Na3PSe4 [P-421c], (100) surface, 18.4 Å film by PET-OMAD-S (machine-learned potential) -> surface energy 0.27 J/m2
ordered MgSe<sub>0.25</sub>Te<sub>0.75</sub> [P3m1], (11-20)-oriented surface, 4.5 Å film by DFT (PBE) -> mean distance to the nearest neighbour 2.662 Å, distance between the film's outermost nuclei 2.834 Å, shortest distance between two atoms 2.522 Å
Ta [Im-3m], (110) surface, 9.3 Å film by DFT (PBEsol) -> mean distance to the nearest neighbour 2.765 Å, distance between the film's outermost nuclei 6.767 Å, shortest distance between two atoms 2.765 Å
FeCu<sub>3</sub> [P4/mmm] by EAM (force field) (remark: without LO-TO splitting) -> top optical phonon 277 cm-1